Calculated properties

CCHO* dissociation into HCO* and C* on Ru(0001) by RPBE//rev-vdW-DF2 (remark: not checked against measurements) -> energy change of the surface reaction, each species adsorbed on its own 0.01 eV
splitting of adsorbed MoI into molybdenum and iodine adatoms on the (110) face of molybdenum already covered with 8.0 oxygen atoms per square nanometer, supercell area of 1.12 nm² by RPBE//rev-vdW-DF2 (remark: this method puts whole depositions too far uphill; the layer rearranges into a higher form than its reference, and a lower one may exist) -> energy change of the surface reaction, each species adsorbed on its own 0.54 eV